DFT results

r2SCAN+rVV10 run on BiSb7Te12 in C2/m finished: E_f = -0.2 eV/atom
r2SCAN+rVV10 with HSE06 band edges run on CdZnSe2 in Cm, Sm on Cd's site, site 2a at 0.24 0 0.73 (remark: 4f levels left out) finished: trap level Et − Ev (0/+1) = 1.83 eV, trap depth Ec − Et (0/+1) = 0.02 eV
DFT-HSE06 run on YAg3P2S8 in C2/c, (100) surface, ending in S over Ag, S and S, from the bulk band edges finished: CBM depth below vacuum = 3.5 eV
r2SCAN+U run on CuMnO4V in Cmcm, (100) face, terminated by a half-occupied layer of O, with CuMnVO2, 2 O and CuMnVO2 beneath finished: surface energy σ = 0.7 J/m^2
r2SCAN with HSE06 band edges run on ordered Mg0.5Zn0.5S in Pmc21, S-site vacancy, site 2a at 0 0.17 0.39 finished: no. of unpaired electrons for defect charge +2 = 0.00, no. of unpaired electrons for defect charge 0 = 0.00, no. of unpaired electrons for defect charge -1 = 1, no. of unpaired electrons for defect charge -2 = 0.00
r2SCAN+rVV10 run on Bi2CaF12 in P-1, (001) face, F-terminated, with F and BiF beneath, from the bulk band edges finished: ionization potential (IP) = 11.1 eV
r2SCAN with HSE06 band edges run on magnesite (magnesium carbonate) in R-3c, O-site F finished: no. of unpaired electrons for defect charge +1 = 0.00, no. of unpaired electrons for defect charge 0 = 1, no. of unpaired electrons for defect charge -1 = 0.00
PBE0 run on bixbyite indium oxide, defect pair of In-site Hf and In-site Hf finished: binding energy Eb ((Hf(In)–Hf(In)) (q = +2) from Hf(In) (q = +1) + Hf(In) (q = +1), positive = bound) = -0.30 eV
DFT-r2SCAN run on Zn0.756Pb0.244S in F-43m, random alloy (remark: The cell didn't keep the structure that is given, since its atoms moved up to 1.6 Å from their sites and it was strained by 4%, so its values are those of a distorted form) finished: cell volume per atom = 22 Å³ per atom
DFT-r2SCAN run on AlCe3S7Ti in P63, (10-10) face, S-terminated, with S and Ce beneath finished: local magnetic moment of the topmost Ce atoms = 1.18 μ_B, local magnetic moment of the topmost Ti atoms = 1.14 μ_B
r2SCAN with HSE06 band edges run on hafnon (hafnium silicate), native Hf interstitial, in the growth that favours it most finished: formation energy with the Fermi level at midgap = 5.66 eV
DFT-r2SCAN run on O5Sc2Sr3Te in P4/mmm, (102) face, terminated by a half-occupied layer of Sr, with O beneath finished: surface energy σ = 0.8 J/m^2